DFT results

At the DFT (LDA) level, InAlSb2 (P-4m2) (P = 8 GPa) shows a lattice constant a of 4.266 Å, a lattice constant c of 5.984 Å, a density of 5.875 g/cm³, a mean distance to the nearest neighbour of 2.577 Å, a shortest distance from Al to its first shell of neighbours of 2.548 Å and a longest distance from Al to its first shell of neighbours of 2.548 Å.